Computed values

Si3As4 [C2/m], temperature: 300 | HSE06 | lattice thermal conductivity in its best direction at 300 K by the Boltzmann equation in HSE06: 42.04 W/(m K) | mean lattice thermal conductivity with one isotope of each element at 300 K by the Boltzmann equation in HSE06: 19.58 W/(m K) | share of the heat-carrying phonons' scattering that is by four-phonon collisions at 300 K by the Boltzmann equation in HSE06: 7.3 % | free path beyond which half of the heat is carried at 300 K by the Boltzmann equation in HSE06: 148.1 nm | lattice thermal conductivity along a at 300 K by the Boltzmann equation in HSE06: 5.63 W/(m K) | lattice thermal conductivity along b at 300 K by the Boltzmann equation in HSE06: 42.04 W/(m K)